Simulation summary

compound & space group & functional & remark & result \\
\hline
Y$_{3}$ScMg$_{2}$ & P4/mmm & r2SCAN meta-GGA & - & formation energy per atom -0.05 eV per atom \\
LiTmIn$_{2}$Cl$_{6}$ & P2$_{1}$/c & r²SCAN+rVV10 shifted to the HSE06 gap & 4f levels left out & absorption threshold for vertical transitions at α = 1 μm⁻¹ 4.32 eV; calculated energy difference ΔE (absorption onset minus band gap) 0.06 eV; absorption threshold for vertical transitions at α = 10 μm⁻¹ 4.61 eV; absorption coefficient at 589 nm from direct transitions 0.00 per μm; η$_{max}$ of an ideal 0.5 μm thick solar cell (direct transitions only) 0.0 % \\
RbCuF$_{3}$ & P4/mbm & r²SCAN shifted to the HSE06 gap & - & absorption threshold for vertical transitions at α = 1 μm⁻¹ 4.64 eV; calculated energy difference ΔE (absorption onset minus band gap) 0.03 eV; absorption threshold for vertical transitions at α = 10 μm⁻¹ 4.64 eV; absorption coefficient at 589 nm from direct transitions 0.00 per μm; η$_{max}$ of an ideal 0.5 μm thick solar cell (direct transitions only) 0.0 % \\
Pd$_{4}$Pt$_{3}$P$_{2}$ & P-1 & r2SCAN meta-GGA & - & mean Pd Bader volume 16.0 Å^3; mean Pt Bader volume 17.4 Å^3; mean P Bader volume 11.8 Å^3 \\
CsK$_{2}$PaF$_{8}$ & I-4m2 & r²SCAN shifted to the HSE06 gap & - & absorption threshold for vertical transitions at α = 1 μm⁻¹ 6.71 eV; calculated energy difference ΔE (absorption onset minus band gap) 0.02 eV; absorption threshold for vertical transitions at α = 10 μm⁻¹ 6.90 eV; absorption coefficient at 589 nm from direct transitions 0.00 per μm; η$_{max}$ of an ideal 0.5 μm thick solar cell (direct transitions only) 0.0 % \\
Rb$_{2}$HgBrCl$_{3}$ & Immm & HSE06 hybrid DFT & - & calculated band-gap energy 2.13 eV \\
C$_{15}$H$_{15}$BrO$_{3}$ & P2$_{1}$ & r²SCAN+rVV10 & - & ⟨q$_{Bader}$⟩(C) 0.19 e; ⟨q$_{Bader}$⟩(H) 0.05 e; ⟨q$_{Bader}$⟩(O) -1.18 e; ⟨q$_{Bader}$⟩(Br) -0.08 e \\
Ba$_{2}$AuP & R3m & r²SCAN+rVV10 & - & calculated lowest direct bandgap including spin-orbit interaction 0.95 eV \\
Sr2AgGaF8 & C2/m, No. 12 & HSE06 hybrid DFT & - & calculated direct band gap 4.97 eV; bandgap calculated with spin–orbit coupling (SOC) 4.68 eV \\
TlAcTe$_{2}$ & R-3m & r²SCAN+rVV10 & - & volume per atom 39.7 Å³/atom \\
K$_{3}$NaO(NO$_{2}$)$_{2}$ & Immm & r2SCAN meta-GGA & - & mean K Bader volume 20.7 Å^3; mean Na Bader volume 10.6 Å^3; mean N Bader volume 12.4 Å^3; mean O Bader volume 18.6 Å^3 \\
Sr2I3Br & C2/m & r²SCAN+rVV10 & - & ΔE$_{hull}$ 25 meV/atom; cohesive energy of the solid 3.68 eV per atom; crystallographic density D$_{x}$ 4.24 g/cc; spin-orbit-corrected formation energy per atom -2.040 eV per atom \\
Y$_{4}$ZnAl$_{12}$ & Im-3m & r2SCAN meta-GGA & - & 4d-projected local density of states at the Fermi level per eV per yttrium atom 0.55; 3d-projected local density of states at the Fermi level per eV per zinc atom 0.024; 3p-projected local density of states at the Fermi level per eV per aluminum atom 0.24 \\
BaPdCuGe$_{2}$ & I-4m2 & r2SCAN meta-GGA & - & ρλ along the worst axis 19.2 ×10⁻¹⁶ Ω m² \\
Na$_{3}$In(PO$_{4}$)$_{2}$ & C2/m & r2SCAN meta-GGA & - & modulus of rigidity (G) 44.8 GPa; Young's modulus of elasticity 113 GPa; transverse contraction ratio 0.27; crystallographic density D$_{x}$ 3.74 g/cc; bulk modulus B 80.4 GPa; universal anisotropy index A^U 0.59 \\
Hf$_{4}$AuC$_{2}$N & R-3m & r2SCAN meta-GGA & - & modulus of rigidity (G) 131 GPa; Young's modulus of elasticity 325 GPa; transverse contraction ratio 0.24; crystallographic density D$_{x}$ 13.9 g/cc; bulk modulus B 209 GPa; universal anisotropy index A^U 0.16 \\